Simulation summary

OH-terminated m-ZrO2(001) (7.5 bridging OH nm⁻²), surface O atom (bonded to 2 Zr, and to Zr of the adsorbate; 0.6 Å below the adsorbate-free surface's top heavy atom; one of 2 alike) beside the adsorbed product of the step O-H* + ZrCp(NMe2)3 → O-Zr(C5H5)(NMe2)2* + HNMe2, adsorbate coverage of 0.93 per nm²
functional: r²SCAN+rVV10
remark: the product may have lower forms
shortest bond length O-Zr: 2.05 Å
longest bond length O-Zr: 2.17 Å
bond length O-Zr (to the adsorbate): 2.17 Å